Simulation summary

Calculations on an ordered monolayer of the carboxylic acid C5H10O2 (R-COOH → RCOO* + ½ H2, R = butyl) on bare Ir(111) (4.49 molecules per nm², 2 per cell) with optB88-vdW on rev-vdW-DF2 geometries (remark: not checked against measurements; noisy by about 0.05 eV) yield a work function of the unfunctionalized surface of 5.77 eV.